Computed values

According to rev-vdW-DF2, SiH3CH3(a) → SiH2CH3(a) + H(a) on Si-terminated NbSi2(10-12) predosed to a coverage of 5.2 I atoms/nm² (supercell area of 1.53 nm²) (remark: this method missed its lab check on clean surfaces' barriers; the surface itself rearranges; an adsorbed state may be short-lived; the layer rearranges into a higher form than its reference, and a lower one may exist) has an activation barrier from the adsorbed reactant of 0.07 eV.
At the LAK on r²SCAN geometries level, an O atom (bonded to 2 In and 1 Ga; 2.77 Å from the defect) at an O vacancy holding one H (charge +1; as H on metal; the missing O was bonded to 3 In and 1 Zn; nearest metals In at 2.1 Å, In at 2.2 Å, Zn at 2.2 Å, In at 2.4 Å and Ga at 2.9 Å) in amorphous oxide with a metal composition of In:Ga:Zn = 3:1:1 (remark: such values missed their lab check; a learned potential made the glass) shows a quadrupole coupling C_Q of ¹⁷O of 5.16 MHz.
At the LAK on r²SCAN geometries level, a Zn atom (bonded to 4 O at 1.90 to 2.08 Å) in amorphous oxide with a metal composition of In:Ga:Zn = 1:3:6 (sample 5, generated by quenching, no defect introduced) (remark: such values missed their lab check; a learned potential made the glass) shows a quadrupole coupling C_Q of ⁶⁷Zn of -23.0 MHz.
According to PBEsol on r²SCAN geometries, vacancy-mediated osmium diffusion in Rh (rhodium) (Fm-3m, cubic) (substitutional on the Rh site, paired with V_Rh) (remark: not checked against measurements) has a migration barrier (in all three dimensions) of 2.78 eV, a top of the highest hop in which the guest moves (above the lowest guest-vacancy pair) of 2.78 eV and a solute-vacancy binding energy (positive if they attract) of 0.03 eV.
According to PBE0-D3(BJ)/SMD//B3LYP-D4, the Si–Si bond of the Si cluster SiH2F–SiH3 oxidized by aqueous H2O2 in the presence of F⁻ (stepwise oxidation by 1 molar preassociated etchant with 3 added explicit waters) (remark: this method missed its lab check) has a Gibbs energy barrier at 25 °C (largest rise from the reactants or any minimum reached first, even off the path) of 40.2 kJ/mol and a log10 of the Eyring rate per bond in s⁻¹ (25 °C, 1 mol/L of preassociated etchant) of 5.7.
According to RPBE at r²SCAN's lattice, Ga on As's site next to interstitial Li in zinc-blende GaAs (F-43m) (charge 0, Cs but nearly C3v symmetry, local vibrational mode: the 3rd highest of 4) has a harmonic wavenumber (64-site cell, one k-point) of 367 cm-1.
At the PBEsol ΔSCF on r²SCAN+rVV10 geometries level, a C atom (in C5HF6O2, which has no bond to the surface; bonded to H and 2 C) of reacted hexafluoroacetylacetone (enol) (split into C5HF6O2 (with no bond to the surface) and H (on N)) on GaN(0001) with 75% NH2 and 25% NH3 on the top-layer Ga sites (adsorbate coverage of 0.95 per nm²) (remark: its lab check passed, but had no case like this; the slab has an unscreened polarization field; the slab's own field lowers the top's lines by roughly 0.2 eV against the substrate's; other products may be lower) shows a core-level C 1s binding energy (from the vacuum level of the adsorbate-free surface, calibrated to one measured line) of 288.42 eV.
According to r2SCAN, a Ga atom (bonded to 4 O; 3.76 Å from the defect) at an O vacancy with one H 2.5 Å away (charge -1; as H on metal; the missing O was bonded to 1 Ga and 3 Zn; the metals nearest to the vacant site are Ga at 1.6 Å, Zn at 1.6 Å, Zn at 1.7 Å, Zn at 2.5 Å and Ga at 3.2 Å) in amorphous oxide of Ga and Zn in the atomic ratio 1:5 (remark: not checked against measurements; a learned potential made the glass; metals trap two of the electrons, and in HSE06 such forms are almost never as stable as charge +1; without the cell's charged background, about 0.2 eV higher per unit of positive charge; with the core hole its sign may differ) has an initial-state Ga 1s binding-energy shift (relative to its element's mean in the defect-free film) of -0.18 eV and an initial-state Ga 1s binding-energy shift (relative to the same atom without the defect) of 0.02 eV.
At the DD-r²SCAN level, Zr on Si's site next to interstitial Li in α-quartz SiO2 (P3221) (in its lowest form at each charge) (remark: not checked against measurements) shows a lowest principal value of the elastic dipole (positive if it expands the crystal) (charge +1, Fermi level at the valence band top) of 0.1 eV, a middle principal value of the elastic dipole (positive if it expands the crystal) (charge +1, Fermi level at the valence band top) of 2.0 eV and a highest principal value of the elastic dipole (positive if it expands the crystal) (charge +1, Fermi level at the valence band top) of 12.8 eV.
At the r²SCAN on HSE06 geometries level, the (N_{i}–Zr_{Al}) defect complex in w-aluminum nitride (charge -1, spin 1/2, about C1 symmetry, nucleus: N with 2 Al at 1.78 to 1.89 Å and 1 Zr at 2.04 Å, part of the defect and with the most spin) (remark: this charge is never the stable one; in a test radical the isotropic part was over 25% off the all-electron value) shows an isotropic ¹⁴N hyperfine coupling a of 37.0 MHz and an axial ¹⁴N hyperfine coupling b (A∥ = a + 2b) of 20.9 MHz.
According to rev-vdW-DF2, SiHCl2(ads) on Mo3Si(110) (Si-term., 3.0 CO/nm² preadsorbed) (supercell area of 1.35 nm²) has a net Bader charge on the adsorbate of -0.40 e, a work function change on adsorption of 0.28 eV and a highest harmonic wavenumber of the adsorbate of 1427 cm-1.
According to HSE06, Zn on Ga's site next to a vacancy of P in zinc-blende GaP (F-43m) (charge +1, spin 1/2, about C3v symmetry, nucleus: P with 4 Ga at 2.36 Å, 5.8 Å from the atom with the most spin, mean of 3 alike) (remark: this charge is never the stable one) has a net spin on the atom (in its Voronoi cell) of 0.008 electrons, a net s spin on the atom (in its PAW sphere) of 0.001 electrons and a net p spin on the atom (in its PAW sphere) of 0.004 electrons.
According to r²SCAN ΔSCF, the (Ge_{C}–Be_{C}) defect complex in C (carbon) (Fd-3m, cubic) (charge 0, atom: Be with 6 C at 1.62 to 1.97 Å and 1 Ge at 1.98 Å, part of the defect) (remark: such values missed their lab check, which had only other elements; one k-point can split like atoms by about 0.3 eV; functionals differ on Be's initial-state shifts) has an initial-state part of the Be 1s shift (relative to Be on C's site at charge -2) of 6.34 eV and a final-state (screening) part of the Be 1s shift (relative to Be on C's site at charge -2) of -0.01 eV.
According to DD-PBE0 on HSE06 geometries, the (Sn_{Hf}–Sc_{Hf}) defect complex in m-hafnium oxide (charge 0, spin 1/2, about C1 symmetry, nucleus: O with 3 Hf at 2.04 to 2.19 Å, 2.69 Å from the atom with the most spin) has an isotropic ¹⁷O hyperfine coupling a of -11.1 MHz, an axial ¹⁷O hyperfine coupling b (A∥ = a + 2b) of -10.7 MHz and a net spin on the atom (in its Voronoi cell) of 0.061 electrons.
At the DD-PBE0 on HSE06 geometries level, the point defect Co_{La} in hexagonal lanthanum oxide (charge +3, spin 5/2, about Cs symmetry, nucleus: La with 7 O at 2.32 to 2.75 Å, 3.4 Å from the atom with the most spin, mean of 2 alike) (remark: a lower, rearranged state exists) shows a net spin on the atom (in its Voronoi cell) of 0.000 electrons.
According to PBEsol on r²SCAN+rVV10 geometries, a shorted capacitor of polar (Pca21) Hf0.5Zr0.5O2 (001) on Ti-ended TiN(111) and under RuAl(110) (8 cation planes thick, ordered alloy, rock-salt TiN and CsCl-type RuAl strained to fit the film, abrupt single-domain model, polarization counted from cubic fluorite, at the bottom electrode) (remark: the same calculation in r2SCAN+rVV10 missed its lab check; includes any change in the interface's bonding) has a change in the electron barrier on polarization switching (pointing away from the electrode minus toward it) of 0.55 eV.